According to DFT (PBEsol), the band of the bend of OH bonded to Hf (mixed with the torsion of OH bonded to Si; one mode per cell) at the reacting site after the step O-HfCl3* + H2O → O-HfCl2(OH)* + HCl (earlier: HfCl4 binds at O-H and loses Cl as HCl) on α-cristobalite SiO2(101) with 4.9 single silanols per nm² (1.6 nm² cell) (remark: not checked against measurements; the product may have lower forms; less sure, as it couples to atoms that were held) has an infrared intensity (per cell, field normal to the surface) of 26 km/mol.